Simulation summary

substitutional Sb on the Ta site in amorphous Ni50Ta50 (site average) was studied in RPBE on r2SCAN geometries (remark: the same calculation in r2SCAN missed its lab check; a learned potential made the glass; only 2 sites gave a value; sites were chosen for an easy hop of the host's atom), where its activation energy offset from tantalum self-diffusion by vacancy hopping (migration energy difference minus vacancy binding energy) equals -0.46 eV.

Rh migration by the vacancy mechanism in TiB2 (P6/mmm) (on Ti's site, paired with a vacancy of Ti) was studied in DFT-r2SCAN (remark: not checked against measurements; activation energies built on it missed their lab check), where its migration barrier within the (001) plane equals 5.41 eV, its upper limit on the migration energy for diffusion in all three dimensions equals 8.89 eV and its energy of the highest solute–vacancy exchange transition state above the lowest-energy solute–vacancy pair equals 3.68 eV.